We ran DD-PBE0 on r2SCAN geometries on interstitial Rh in low-density vitreous SiO₂ (charge 0, mean over cells) (remark: not checked against measurements; the glass is a bond-switching model) and found that its activation barrier for moving 10 Å from the ground-state site is 0.98 eV.

When a Cu interstitial defect (Cuᵢ) in zinc-blende aluminum phosphide (charge +1) is calculated with PBEsol (partly with r2SCAN force constants) + T-matrix (remark: not checked against measurements; the defect's scattering is probably a little low; a charged defect's resonance can depend on the cell's size), the minimum resonant phonon-scattering frequency, sharp or broad, from the phase shifts δ(ω) is 2.4 THz.

When an As–C defect pair (As_Si–C_O) in alpha-quartz silica (P3₂21) (in its lowest form at each charge) is calculated with DFT (r2SCAN) (remark: the supercell may bias an open shell's anisotropy; not checked against measurements), the lowest eigenvalue of the elastic dipole tensor in charge state 0 (positive for lattice expansion) is -4.7 eV, the intermediate principal elastic dipole component, charge 0 (sign convention: positive = expansive) is 8.3 eV and the maximum eigenvalue of the elastic dipole tensor Pij for q = 0 (positive = expansive) is 15.1 eV.

When the reaction O-La(C5H5)2* + H2O → O-La(C5H5)(OH)* + CpH (co-reactant's ligand exchange; following O-H* + LaCp3 → O-La(C5H5)2* + CpH; the grafted La is bonded to one O and two OH of the surface) on hydroxylated hexagonal La₂O₃(0001) at a coverage of 10.0 OH per nm² (1.20 nm² cell) is calculated with transition-state theory on r2SCAN+rVV10 (remark: this method missed its lab check on barriers; the barrier may be largely the molecule's release from another site; the products lie above the transition state; the reference surface relaxed to a lower form; the surface rearranged as it relaxed), the log10[k(400 °C)/s⁻¹], starting from the adsorbed state is 7.5.

We ran r2SCAN+rVV10 on the reaction ZnEt* → Zn* + Et* (further dissociation; following ZnEt2 → ZnEt* + Et*; the grafted Zn is bonded to one N of the surface) on clean (100) surface of TiN (1.16 nm² cell) and found that its zero-point-energy correction to the energy barrier from the initial state of the path is -0.02 eV.

When a C atom (bonded to H and 2 C, and to Mo of the surface; C-C 1.49 Å, C-surface Mo 2.09 Å; one of 2 alike) of intact adsorbed Mo(C6H6)2 on bare Mo(110) (coverage 0.89 per nm²) is calculated with PBEsol ΔSCF on r2SCAN+rVV10 geometries (remark: not checked against measurements; partly dissociated, with a bond stretched by over 18%), the core-level C 1s binding-energy shift (relative to C bonded to H, 2 C and Mo in gaseous Mo(C6H6)2, after adding the adsorbate-free surface's work function) is -1.38 eV.

When perovskite GdScO3 ((110) film at +2% biaxial strain, space group Pnma) is calculated with DFT-PBEsol (remark: not checked against measurements; 4f levels left out), the calculated band-gap energy is 4.58 eV.

We ran r2SCAN with semicore states on an O atom (bonded to 2 In and 1 Ga at 1.82 to 2.12 Å) in amorphous In-Ga oxide (In:Ga = 1:1) (defect-free, quenched sample 5) (remark: such values missed their lab check; a learned potential made the glass) and found that its ¹⁷O quadrupolar coupling constant C_Q is 4.47 MHz.

When an O atom (bonded to 1 In and 2 Ga; 3.92 Å from the defect) at interstitial H (charge -1; as a hydroxyl; nearest metals Ga at 2.6 Å, Ga at 2.6 Å, Ga at 2.7 Å, Ga at 2.8 Å and Ga at 3.0 Å) in amorphous oxide of In and Ga in the atomic ratio 1:5 is calculated with DFT (r2SCAN) (remark: such values missed their lab check; a learned potential made the glass; metals trap two of the electrons, and in HSE06 such forms are almost never as stable as charge +1; includes a lasting rearrangement of the glass), the ¹⁷O quadrupolar coupling constant C_Q is 4.87 MHz and the quadrupolar asymmetry is 0.19.

When a Ti–H defect pair (Ti_Mo–Hᵢ) in molybdenite (molybdenum disulfide) (P6₃/mmc) (2H polytype, at the measured lattice, charge -1, Cs symmetry, local vibrational mode: the highest of 3, mainly a stretch of S-H) is calculated with DFT (r2SCAN) (remark: the structure may be metastable in r2SCAN), the anharmonic fundamental wavenumber without mode coupling is 2392 cm⁻¹, the anharmonic first-overtone frequency is 4638 cm⁻¹, the anharmonically corrected fundamental band position after H-to-D exchange is 1746 cm⁻¹, the frequency ratio r = ω_H/ωD including anharmonicity is 1.370 and the relative anharmonic shift from the harmonic wavenumber is -5.5 %.

When an O atom (bonded to 1 In and 3 Zn; 3.11 Å from the defect) at an O vacancy holding one H (charge +1; as H on metal; the missing O was bonded to 1 In, 1 Ga and 1 Zn; nearest metals Zn at 1.9 Å, In at 2.2 Å, In at 3.0 Å, Zn at 3.1 Å and Zn at 3.1 Å) in amorphous In-Ga-Zn oxide (In:Ga:Zn = 2:1:3) is calculated with DFT (r2SCAN) (remark: not checked against measurements; a learned potential made the glass; includes a lasting rearrangement of the glass; without the cell's charged background, about 0.2 eV higher per unit of positive charge; with the core hole its sign may differ), the initial-state O 1s binding energy relative to the average for oxygen in the defect-free film is 0.09 eV and the initial-state O 1s core-level shift (CLS) from the same atom's binding energy in the pristine structure is -0.08 eV.

We ran optB86b-vdW on r2SCAN geometries on Ga on the Ta site (Ga_Ta) in tantalum nitride (P-62m) (the lowest of the inequivalent sites, rich limits set by the pure elements or spontaneous vacancies, ignoring other compounds) (remark: not checked against measurements; may not be converged with the cell's size) and found that its defect formation energy of dissolved Ga, Ta-rich chemical potentials, bulk Ga reference is 3.14 eV and its defect formation energy of dissolved Ga, N-rich chemical potentials, bulk Ga reference is 0.46 eV.

We ran HSE06 on r2SCAN geometries on a Ga atom (bonded to 5 O; 3.70 Å from the defect) at interstitial H (charge +1; as a hydroxyl; nearest metals Ga at 2.4 Å, Zn at 2.5 Å, Ga at 3.1 Å, Ga at 3.2 Å and Ga at 3.3 Å) in amorphous mixed oxide of indium, gallium and zinc in the atomic proportions 1:4:1 (remark: such values missed their lab check; a learned potential made the glass; includes a lasting rearrangement of the glass) and found that its nuclear quadrupole coupling constant C_Q of ⁷¹Ga is -7.4 MHz.

We ran hybrid DFT (HSE06) on a Ge-centred dangling bond with Si₂Ge back-bonds near the SiO₂/Si₀.₇₅Ge₀.₂₅(001) interface with Si₀.₇₅Ge₀.₂₅ at its own relaxed lattice constant (0.9 Å into the Si0.75Ge0.25 from interface 1, total charge 0, reaction: Ge• + H2O → Ge-OH + H) (remark: one path at one site in one model; the released atom ends up bonded, not free; an end point may not be fully relaxed; not checked against measurements) and found that its relative energy of the initial state (zero: separated neutral dangling bond and H₂O gas molecule) is 0.29 eV, its saddle-point energy relative to the neutral dangling bond and H₂O at infinite separation is 1.18 eV and its energy change from the isolated neutral dangling bond and gaseous H₂O to the final state is 0.49 eV.

When C on the O site (C_O) in magnesium oxide (net spin 0 μB at charge +4 and 1 μB at charge +3) is calculated with hybrid DFT (HSE06) (remark: it has rearranged away from the named sites; one charge is never the lowest (negative U); an unsure charge correction), the ΔQ (+4/+3) is 4.25 amu^½ Å and the peak atomic displacement for the +4/+3 charge-state pair is 0.53 Å.

We ran RPBE on diffusion of the pair of substitutional Co and a vacancy on Ni sites along the (110) twin boundary in MnP-type NiSi (remark: not checked against measurements) and found that its energy of the defect at the boundary minus that of the same defect in bulk NiSi is -0.40 eV.

We ran r2SCAN+rVV10 on the etch step (*Ge)3Ge(CH3) + HCl(g) → (*Ge)2GeCl(CH3) + *GeH (HCl breaking the Ge-Ge back bond) on Ge(111), with one H on each top Ge atom (1.25 nm² cell) and found that its interatomic Ge-Cl distance in the activated complex (bond made by the reaction) is 3.07 Å, its interatomic Ge-H distance in the activated complex (bond made by the reaction) is 1.76 Å, its interatomic Cl-H distance in the activated complex (bond cleaved by the reaction) is 2.03 Å, its Ge–Ge distance at the saddle point, bond broken by the reaction is 2.93 Å and its lower limit of the imaginary vibrational frequency at the transition state is 385 cm⁻¹.

When an O atom (bonded to 4 In at 2.05 to 2.39 Å) in amorphous mixed oxide of indium, gallium and zinc in the atomic proportions 4:1:1 (defect-free, quenched sample 7) is calculated with r2SCAN with semicore states (remark: such values missed their lab check; a learned potential made the glass), the ¹⁷O quadrupolar coupling constant C_Q is 1.99 MHz.

When aqueous-phase rupture of the Si–O linkage in Si(OSiH₃)₃-OSiH₃, a cluster mimicking SiO₂, by HF₂⁻ in the presence of NH₄⁺ (3 further explicit waters, etchant at 1 mol/L, its parts already together, an alternative to the lowest path found, associative path) is calculated with PBE0-D3(BJ)/SMD//B3LYP-D4 (remark: this method missed its lab check), the ΔG‡ at 25 °C (maximum rise in G from the reactants or any prior minimum) is 63.7 kJ/mol.

When the reaction Si-CH3 + CH3OH → Si-OCH3 + CH4 of one molecule with one Si-CH3 bond in organosilicate glass (SiCOH) with one methyl group to three Si (modelled as Si30C10O55H30) (at one 1.83 Å bond picked for a low transition state, with the attacked Si bonded to 3 O and 1 C, and the leaving C to 3 H and 1 Si at angles of 108°, 112° and 113° to the bond, at the transition state) is calculated with r2SCAN+rVV10 (remark: the glass is a bond-switching model), the q_Bader(attacked Si) is 3.20 e, the Bader effective charge of the departing C atom is -0.63 e, the QTAIM charge of the molecule's O atom is -1.33 e and the QTAIM charge of the transferred H atom is 0.55 e.

We ran DFT (r2SCAN) on a Ga atom (bonded to 4 O; 3.79 Å from the defect) at an O vacancy (charge 0; the missing O was bonded to 2 Ga and 1 Zn; nearest metals Ga at 1.6 Å, Zn at 1.7 Å, Ga at 2.8 Å, Zn at 3.0 Å and Ga at 3.2 Å) in amorphous Ga-Zn oxide (Ga:Zn = 1:1) (remark: not checked against measurements; a learned potential made the glass; with the core hole its sign may differ) and found that its initial-state Ga 1s binding energy relative to the average for gallium in the defect-free film is -0.25 eV and its initial-state Ga 1s core-level shift (CLS) from the same atom's binding energy in the pristine structure is -0.03 eV.

We ran r2SCAN-D4//ωB97X-D3(BJ) on the gas-phase dissociative electron attachment e⁻ + TeMe(OSiMe3) → Te(OSiMe3)⁻ + CH3 (remark: not checked against measurements) and found that its thermodynamic energy threshold E_thr at 0 K is 0.11 eV.

We ran RPBE//rev-vdW-DF2 on Si3H8 adsorbed on Co/Si-terminated CoSi(100) precovered with 1.9 (Cp) per nm² (1.56 nm² cell) (remark: the same calculation in rev-vdW-DF2 missed its lab check on clean surfaces; an adsorbate has partly split; an adsorbed state may be short-lived; it may split as it lands; the clean surface's cell may differ in width) and found that its ΔE_ads relative to the clean surface (positive = weaker adsorption) is 0.76 eV.

We ran hybrid DFT (HSE06) on a F–F defect pair (F_O–F_O) in monoclinic zirconia (charge +1, spin 1/2, on the O site with 3 Zr at a mean 2.09 Å and the O site with 3 Zr at a mean 2.09 Å, about C1 symmetry, nucleus: Zr with 7 O at 2.07 to 2.30 Å, 3.33 Å from the atom with the most spin) (remark: hardly checked against measurements for such a metal; much of the isotropic part may be the PAW potential's error; the isotropic part is numerically unsure by about 3 MHz; the orbital term is left out, and may be large; the isotropic part lacks core polarization) and found that its isotropic ⁹¹Zr HFCC is 9.28 MHz.